Simulation summary

SiO2(101) (α-cristobalite, 4.9 single silanols/nm²), band of the rock of SiH3 bonded to O (2 modes per cell) at the reacting site before the step O-SiH3* + H2O → O-SiH2(OH)* + H2 (earlier: SiH3(NiPr2) binds at O-H and loses NiPr2 as HNiPr2), in-plane cell area of 1.6 nm² | DFT (PBEsol) (remark: not checked against measurements) | IR intensity per cell with the field normal to the surface 8.9 km/mol
clean Si(111)-2×2 with adatoms, band of the Si-P stretch of PH2 bonded to Si (mixed with the motion of the slab's own bonds; one mode per cell) at the reacting site after the step PH3(g) → PH2* + H* (at an adatom and the nearest rest atom (bare Si and bare Si)), 1.5 nm² cell | rev-vdW-DF2 (remark: not checked against measurements; the product may have lower forms) | IR intensity per cell with the field normal to the surface 1.1 km/mol